[GAM] tetragonal Ba2CuNi3P8 [P-4m2, tetragonal]: density of states within about 0.4 eV of the Fermi level = 0.321 states/eV per atom
[AM05] tetragonal YRh2GaGe [P4/nmm, tetragonal] (remark: doubtful: it includes the strain energy of another functional's geometry): energy of formation = -0.88 eV per atom
[r2SCAN-L] CsRuO3 [R-3m]: computed band gap = 0.00 eV
[r2SCAN] cubic Nb3Au [Pm-3n, cubic], -0.75% [001] uniaxial strain: density = 11.19 g/cm³, mean distance to the nearest neighbour = 2.674 Å, shortest distance from Au to its first shell of neighbours = 2.900 Å, longest distance from Au to its first shell of neighbours = 2.918 Å, mean transverse strain = 0.187 %
[SevenNet-l3i5 (machine-learned potential)] PbMgYTaO6 [F-43m]: volume = 12.8 Å³ per atom
[PET-OMAD-S (machine-learned potential)] B2 PdAl, biaxially strained by +1.6% in the (001) plane: energy relative to the unstrained cell = 3.258 meV/atom, mean in-plane stress, positive in tension = 2.287 GPa
[MACE-MPA-0 (machine-learned potential)] rhombohedral Ir4Fe [R-3m, rhombohedral]: elastic constant C44 = 144.8 GPa, Poisson's ratio (Hill average) = 0.282, longitudinal speed of sound in a polycrystal = 5.439 km/s, transverse speed of sound in a polycrystal = 2.995 km/s, elastic Debye temperature = 411.9 K
[evGW0@PBEsol] NaBiAg2Cl6 [R3], at 6 GPa: computed smallest direct gap = 4.905 eV